Computed values

Within r2SCAN meta-GGA, SmBiV2O8 (I-4m2) (window: 780 1250) is found to have a wavenumber of the most intense infrared band in the 780–1250 cm⁻¹ region of 792 cm-1, an integrated molar absorption coefficient of the strongest IR line from 780 to 1250 cm⁻¹ of 4292 km/mol per formula unit, a total IR intensity per unit volume between 780 and 1250 cm⁻¹ of 29.14 km/mol per Å³, a strongest IR line intensity at 780–1250 cm⁻¹ normalized to the sum over the entire spectrum of 31 % and a frequency of the highest optical mode at q = 0 neglecting LO–TO splitting of 893 cm-1.